First-principles data

- non-crystalline InGaZnO4, one Ar atom, at one cell's bottleneck, in a ring of 1 Ga, 2 In, 2 Zn and 5 O atoms, centred 1.79 Å from the nearest atom of the undisturbed glass, closest contact Ar to In 2.54 Å: r2SCAN on r2SCAN+rVV10 geometries (remark: not checked against measurements; a learned potential made the glass; bonds of the glass change; one of the path's saddles is unconfirmed, so the barrier may be too low; a lower path may be missing) permeation activation energy EP (maximum along the most favorable pathway through the glass, measured from the free gas) 4.44 eV, diffusion barrier (highest point on the lowest-barrier path through the glass, relative to the lowest-energy site) 2.86 eV
- non-crystalline TiSi2O6, one CO2 molecule: rev-vdW-DF2 on r2SCAN+rVV10 geometries (remark: not checked against measurements; a learned potential made the glass; for the intact gas, which may also react with the glass; in some cells counted from a lower form of the glass) activation energy for permeation, from the gas phase to the top of the easiest path through the glass (median of 5 cells) 1.10 eV, activation energy for diffusion, from the most stable site to the top of the easiest path through the glass (median of 5 cells) 1.52 eV
- boron-doped amorphous silica (4 B per 15 Si, Si30B8O72 supercell), one HF molecule, at one cell's bottleneck, in a ring of 8 Si and 8 O atoms, centred 1.85 Å from the nearest atom of the undisturbed glass, closest contact H to O 1.63 Å: PBE0-D3(BJ) on r2SCAN+rVV10 geometries (remark: not checked against measurements; the glass is a bond-switching model) permeation activation energy EP (maximum along the most favorable pathway through the glass, measured from the free gas) 0.09 eV, diffusion barrier (highest point on the lowest-barrier path through the glass, relative to the lowest-energy site) 0.55 eV
- non-crystalline LaAlO3, one Ne atom: r2SCAN+rVV10 (remark: not checked against measurements; a learned potential made the glass; in some cells the top is approximate, as no saddle converged) activation energy for permeation, from the gas phase to the top of the easiest path through the glass (median of 5 cells) 1.80 eV, median ZPE-corrected permeation barrier over 5 cells, from the free gas to the highest point of the easiest path through the amorphous network 1.83 eV
- non-crystalline Zr2Al2O7, one Ar atom, at one cell's bottleneck, in a ring of 4 Al, 1 Zr and 5 O atoms, centred 1.76 Å from the nearest atom of the undisturbed glass, closest contact Ar to O 2.34 Å: PBE0-D3(BJ) on r2SCAN+rVV10 geometries (remark: not checked against measurements; a learned potential made the glass; bonds of the glass change; a lower path may be missing) permeation activation energy EP (maximum along the most favorable pathway through the glass, measured from the free gas) 5.40 eV, diffusion barrier (highest point on the lowest-barrier path through the glass, relative to the lowest-energy site) 4.14 eV
- amorphous GeSe2, one H2 molecule: r2SCAN+rVV10 (remark: not checked against measurements; a learned potential made the glass) activation energy for permeation, from the gas phase to the top of the easiest path through the glass (median of 5 cells) 0.30 eV, median ZPE-corrected permeation barrier over 5 cells, from the free gas to the highest point of the easiest path through the amorphous network 0.38 eV, activation energy for diffusion, from the most stable site to the top of the easiest path through the glass (median of 5 cells) 0.42 eV, E_top − E_site for diffusion, ZPE included (highest point of the easiest path through the glass above the lowest-energy site, 5-cell median) 0.46 eV
- non-crystalline GeSe, one Ar atom, at one cell's bottleneck, centred 2.47 Å from the nearest atom of the undisturbed glass, closest contact Ar to Se 3.08 Å: rev-vdW-DF2 on r2SCAN+rVV10 geometries (remark: not checked against measurements; a learned potential made the glass; bonds of the glass change; what the saddle joins is unconfirmed; the barrier is only a lower bound for its path; a lower path may be missing) permeation activation energy EP (maximum along the most favorable pathway through the glass, measured from the free gas) 1.68 eV, diffusion barrier (highest point on the lowest-barrier path through the glass, relative to the lowest-energy site) 1.35 eV
- non-crystalline Ta3N5, one He atom, at one cell's bottleneck, in a ring of 4 Ta and 4 N atoms, centred 1.84 Å from the nearest atom of the undisturbed glass, closest contact He to N 2.04 Å: PBE0-D3(BJ) on r2SCAN+rVV10 geometries (remark: not checked against measurements; a learned potential made the glass; bonds of the glass change) permeation activation energy EP (maximum along the most favorable pathway through the glass, measured from the free gas) 1.85 eV, diffusion barrier (highest point on the lowest-barrier path through the glass, relative to the lowest-energy site) 1.58 eV
- organosilicate glass (SiCOH) with CH2 as a quarter of its bridges (modelled as Si32C16O48H32), one HF molecule, at one cell's bottleneck, in a ring of 11 Si, 5 C and 6 O atoms, centred 1.52 Å from the nearest atom of the undisturbed glass, closest contact F to H 2.17 Å: r2SCAN+rVV10 (remark: not checked against measurements; the glass is a bond-switching model) permeation activation energy EP (maximum along the most favorable pathway through the glass, measured from the free gas) -0.16 eV, diffusion barrier (highest point on the lowest-barrier path through the glass, relative to the lowest-energy site) 0.44 eV, zero-point contribution to the permeation barrier 0.04 eV
- amorphous SiOₓ with x = 1.5 (modelled as Si44O66), one NH3 molecule, at one cell's bottleneck, centred 2.77 Å from the nearest atom of the undisturbed glass, closest contact H to O 2.32 Å: PBE0-D3(BJ) on r2SCAN+rVV10 geometries (remark: not checked against measurements; the glass is a bond-switching model; for the intact gas, which may also react with the glass; the gas only turns or shifts at the saddle; one of the path's saddles is unconfirmed, so the barrier may be too low) permeation activation energy EP (maximum along the most favorable pathway through the glass, measured from the free gas) 0.05 eV, diffusion barrier (highest point on the lowest-barrier path through the glass, relative to the lowest-energy site) 0.77 eV
- amorphous MgSiO3, one triplet O2 molecule, at one cell's bottleneck, in a ring of 2 Mg, 4 Si and 6 O atoms, centred 2 Å from the nearest atom of the undisturbed glass, closest contact O to O 2.31 Å: PBE0-D3(BJ) on r2SCAN+rVV10 geometries (remark: not checked against measurements; a learned potential made the glass; bonds of the glass change; the search can miss sites where the gas takes an electron or reacts; a lower path may be missing) permeation activation energy EP (maximum along the most favorable pathway through the glass, measured from the free gas) 2.56 eV, diffusion barrier (highest point on the lowest-barrier path through the glass, relative to the lowest-energy site) 2.25 eV
- amorphous SiO2 (low density), one NO molecule, at one cell's bottleneck, centred 2.93 Å from the nearest atom of the undisturbed glass, closest contact N to O 2.95 Å: r2SCAN+rVV10 (remark: not checked against measurements; the glass is a bond-switching model; the search can miss sites where the gas takes an electron or reacts; what the saddle joins is unconfirmed; the top is approximate, as no saddle converged) permeation activation energy EP (maximum along the most favorable pathway through the glass, measured from the free gas) -0.20 eV, diffusion barrier (highest point on the lowest-barrier path through the glass, relative to the lowest-energy site) 0.11 eV, zero-point contribution to the permeation barrier 0.02 eV